First-principles data

At the r²SCAN shifted to the HSE06 gap level, trigonal Rb<sub>3</sub>ScNb<sub>2</sub>O<sub>8</sub> (space group P-3m1) shows a n(E ⊥ c) at 589 nm of 1.82 and a refractive index along the c axis at 589 nm of 1.88.